First-principles data

At the r2SCAN on HSE06 geometries level, an interstitial cobalt atom in corundum (aluminium oxide) (charge 0, spin 1/2, about C1 symmetry, nucleus: Al with 5 O at 1.83 to 1.99 Å, 2.38 Å from the atom with the most spin) (remark: this charge is never the stable one; the isotropic part lacks core polarization) shows an isotropic hyperfine parameter a for ²⁷Al of -42.1 MHz and a ²⁷Al anisotropic hyperfine constant b (A∥ = a + 2b) of -0.90 MHz.
At the PBEsol on HSE06 geometries level, beryllium at the aluminum position in aluminium nitride (charge 0, spin 1/2, about C3v symmetry, nucleus: Al with 4 N at 1.89 to 1.90 Å, 2.83 Å from the atom with the most spin) (remark: the isotropic part lacks core polarization) shows an isotropic hyperfine parameter a for ²⁷Al of 7.53 MHz and a ²⁷Al anisotropic hyperfine constant b (A∥ = a + 2b) of 0.47 MHz.
At the r2SCAN on HSE06 geometries level, Al on Hf's site next to Sc on Hf's site in HfO2 [Pca21] (charge -1, spin 1/2, about C1 symmetry, nucleus: Al with 6 O at 1.91 to 2.03 Å, part of the defect, 1.91 Å from the atom with the most spin) (remark: this charge is never the stable one; the electron may be partly the host's own; the isotropic part lacks core polarization) shows an isotropic hyperfine parameter a for ²⁷Al of -27.8 MHz and a ²⁷Al anisotropic hyperfine constant b (A∥ = a + 2b) of 0.87 MHz.
At the DD-PBE0 on HSE06 geometries level, Al on Si's site next to Al on Si's site in Si2N2O [Cmc21] (charge -1, spin 1/2, about C1 symmetry, nucleus: Al with 1 O at 1.70 Å and 3 N at 1.81 to 1.87 Å, part of the defect, 1.87 Å from the atom with the most spin) (remark: the isotropic part lacks core polarization) shows an isotropic hyperfine parameter a for ²⁷Al of -23.6 MHz and a ²⁷Al anisotropic hyperfine constant b (A∥ = a + 2b) of 0.48 MHz.